First-principles data

When the recoil ejection of Br from the surface of bare p(2×2) buckled-dimer (100) surface of germanium modified by adding 4.7 bromine atoms per square nanometer (one trajectory with 3.774 eV imparted along the outward normal to the topmost atom, Br, held to the surface by 1 Br-Ge bond, 1.28 nm² surface cell at 0 K) is calculated with r2SCAN molecular dynamics, the maximum attractive force on the departing Br atom is 2.09 eV/Å, the upward displacement of the Br atom at maximum force is 0.60 Å, the outgoing angle θ_out measured from the normal as the Br gets clear of the surface is 10 deg, the in-plane E_k of the Br recoil as it escapes the surface is 0.02 eV, the E_k(slab) when the Br gets clear of the surface is 0.32 eV and the maximum substrate atom displacement at the moment of Br escape is 0.83 Å.